Simulation summary

Ga3N4Sb in Cm by r2SCAN → direction-averaged hole mass m_h (harmonic mean) 0.883 mₑ
HgMg3S3Se in P3m1, at the lattice parameters of HgCd3S3Se by HSE06@PBE → computed E_gap 1.40 eV